First-principles data

Crystal; Symmetry; System; Method; Remark; Result
interstitially incorporated Ti in amorphous Al₂O₃; -; charge state +4, averaged over the lowest-energy site in each cell; r2SCAN; a learned potential made the glass; "Bader charge of Ti 2.31 e; total magnetic moment 0.0 Bohr magnetons"
clean TiN(100); -; "surface Ti atom (bonded to 5 N, and to O of the adsorbate; 0.3 Å above the adsorbate-free surface's top heavy atom) beside intact adsorbed MoOCl4, θ = 0.86 nm⁻²"; r²SCAN on r²SCAN+rVV10 geometries; "partly dissociated, with a bond stretched by over 18%; may be in another magnetic state; may include a change of magnetic state"; "Ti Bader charge (core-hole state, incl. hole charge) 1.62 e; local spin moment of Ti in the presence of the core hole -1.55 Bohr magnetons"
β-Ga₂O₃; C2/m, #12; Li(Ga)–Ti(Ga) complex, charge -1, on the Ga site with 6 O at 1.94 to 2.07 Å, atom: Ti with 6 O at 1.79 to 2.21 Å, part of the defect; r2SCAN; -; ground-state Bader charge of Ti 2.32 e
hydroxylated anatase TiO₂(001) surface (4.7 terminal OH/nm²); -; "surface Ti atom (bonded to 5 O, and to N of the adsorbate; 1.6 Å below the adsorbate-free surface's top heavy atom) beside intact adsorbed aniline, θ = 0.78 nm⁻²"; r²SCAN on r²SCAN+rVV10 geometries; "the real surface's full reconstruction is left out; less sure, as electrons probably drifted into a level that the hole pulls down"; Ti Bader charge (core-hole state, incl. hole charge) 2.08 e
clean C54 TiSi₂(001) surface; -; "surface Ti atom (bonded to 8 Si, and to F of the adsorbate; level with the adsorbate-free surface's top heavy atom) beside intact adsorbed CH3F, θ = 0.64 nm⁻²"; r²SCAN on r²SCAN+rVV10 geometries; "the thin slab distorts; the surface is metastable, as it has a lower form"; "ground-state Bader charge of Ti 1.30 e; Ti Bader charge (core-hole state, incl. hole charge) 0.91 e"